{"formula": "TaVMn", "sg": "Imma, no. 74", "xc": "PBEsol+DMFT", "largest lasting moment of a d shell in the paramagnet [μB]": 0.514, "largest instantaneous moment of a d shell [μB]": 2.045, "mass enhancement of the quasiparticles": 1.419}
{"formula": "V2TaSi2", "sg": "P4/mbm", "xc": "r2SCAN", "remark": "doubtful: the average over energy may be far from the value at the Fermi level itself, and can even change the other way", "density of states within about 0.2 eV of the Fermi level [states/eV per atom]": 0.698}
{"formula": "Sc7AlN8", "sg": "P4/mmm", "xc": "SG4", "computed band gap [eV]": 0.00}
{"formula": "Nb3IrPt2", "sg": "P4/mmm, no. 123", "xc": "PBEsol", "remark": "without LO-TO splitting", "highest zone-center phonon [cm-1]": 235}
{"formula": "B8 aluminum arsenide", "measured": "AlAs (phase not stated): band gap 2.24 eV (4 K)", "xc": "MS1", "computed band gap [eV]": 0.00}
{"formula": "Zr2FeRh", "sg": "P4/mmm, no. 123", "xc": "r2SCAN", "lowest optical phonon at the zone centre (negative if imaginary) [cm⁻¹]": 101.3}
{"formula": "ordered Rb0.5K0.5IO3", "sg": "Pm, no. 6", "xc": "PBEsol", "lowest optical phonon at the zone centre (negative if imaginary) [cm⁻¹]": -37.88, "mean electronic relative permittivity": 4.021, "long-wavelength refractive index (mean over directions)": 2.005}
{"formula": "Pb2Ti3O8", "sg": "C2/m, no. 12", "xc": "r2SCAN", "computed band gap [eV]": 2.00}